At the RPBE ΔSCF on r2SCAN+rVV10 geometries level, a surface Pt atom (bonded to 9 Pt, and to Cl and Ti of the adsorbate; 0.1 Å above the adsorbate-free surface's top heavy atom; one of 2 alike) beside the adsorbed product of the step TiCl4 → TiCl3* + Cl* on clean Pt(111) surface (θ = 0.94 nm⁻²) (remark: its lab check passed, but had no case like this; the program warned about the relaxation's electronic state; the product may have lower forms) shows a Pt 4f7/2 core-level binding energy (CLBE, Fermi-level reference, aligned to one measured peak) of 70.84 eV and a XPS chemical shift of Pt 4f7/2 from the substrate component of -0.22 eV.